| Formula | Functional | Remark | Result |
|---|---|---|---|
| Al(CH3)3F adsorbed on Mo(110) | RPBE//rev-vdW-DF2 | the same calculation in rev-vdW-DF2 missed its lab check; some starts fell apart, so it may be short-lived | E_f (vs. Al(s), CH4(g), HF(g), H2(g)) 0.58 eV |
| SiI2N(C(CH3)(NCH3))(CH3) adsorbed on Si-terminated MnP-type RhSi(011) (axes b < a < c) | RPBE//rev-vdW-DF2 | the same calculation in rev-vdW-DF2 missed its lab check; some starts fell apart, so it may be short-lived | formation energy with gas-phase CH4, NH3, SiH4, HI and H2 molecules as reference 3.06 eV |
| CH2C(CH2)CH2O on the (10-15) surface of ruthenium | r2SCAN+rVV10//rev-vdW-DF2 | the same calculation in rev-vdW-DF2 missed its lab check | formation energy relative to CH4(g), H2O(g) and H2(g) 2.52 eV |
| SiCl2OC(CH3)(CHC(CH3)(O)) surface species on Si-terminated NiSi2(111) | rev-vdW-DF2 | this method missed its lab check | formation energy with gas-phase CH4, H2O, SiH4, HCl and H2 molecules as reference 1.17 eV |